Simulation summary

| Formula | Space group | Theory | Remark | Magnetic moment [μB per atom] | experiment |
|---|---|---|---|---|---|
| SrTa2O6 | Pnma | r²SCAN | - | 0.00 | - |
| orthorhombic ordered In0.25Ga0.75As | Pmn21 | r²SCAN | - | 0.00 | - |
| tetragonal NaBa4Be2Zr2B6O18Cl3 | P42nm | r²SCAN | - | 0.00 | - |
| YAcO3 | Pnma | PBE0 | - | 0.00 | - |
| trigonal La14Ti12O45 | P-3 | r²SCANh | - | 0.00 | - |
| Zr3O | P6322 | r²SCAN | - | 0.00 | - |
| X2-Sc2SiO5 | C2/c | r²SCAN | - | 0.00 | - |
| orthorhombic terbium metaborate | Pca21 | r²SCAN | 4f moments left out | 0.00 | - |
| tetragonal gallium niobate | I41md | GGA-PBEsol | - | 0.00 | - |
| ZnGaSbTe | R3m | r²SCAN+rVV10 | - | 0.00 | - |
| orthorhombic Y4NiN3 | Cmcm | r²SCAN | - | 0.00 | - |
| AlN | F-43m | r²SCAN+rVV10 | - | 0.00 | - |
| cubic Li2YScC2 | F-43m | r²SCAN | - | 0.00 | - |
| monoclinic ordered Ga0.75Al1.25O3 | Pm | HSE | - | 0.00 | - |
| cubic PbV2O7 | Pa-3 | r²SCAN | - | 0.00 | - |
| orthorhombic ordered Ga0.25Al0.75As | Pmn21 | HSE | - | 0.00 | - |
| tetragonal Fe4Ni | I4/m | OFR2 | - | 2.23 | Fe0.8Ni0.2 (alloy): saturation moment per atom = 2.22 μB |
| tetragonal vanadium pentoxide | P42/mbc | r²SCAN+rVV10 | - | 0.00 | - |
| rhombohedral FeRhO2(OH)2 | R3m | r²SCAN+rVV10 | - | 0.00 | - |
| tetragonal TiZn2Al | P4/mmm | r²SCAN | - | 0.00 | - |
| rhombohedral Ba2Pr7P6 | R-3m | r²SCAN+rVV10 | 4f moments left out | 0.00 | - |
| trigonal GdSbSiO6 | P312 | r²SCAN | the magnetic order is undecided | 0.78 | - |
| cubic HgSi3C3 | Pm-3n | r²SCAN | - | 0.00 | - |
| trigonal Mg4HfN4 | P-3m1 | r²SCAN | - | 0.00 | - |